1. Sc3InGa2N6 (C2/m): PBE (remark: doubtful: the cell and its end members may not have kept one structure) mixing energy relative to ScInN2 and ScGaN2 in the P4/mmm structure 1.071 meV/atom
2. Sc3In2GaN6 (C2/m): PBEsol (remark: doubtful: it includes the strain energy of another functional's geometry) mixing energy relative to ScInN2 and ScGaN2 in the P4/mmm structure 3.586 meV/atom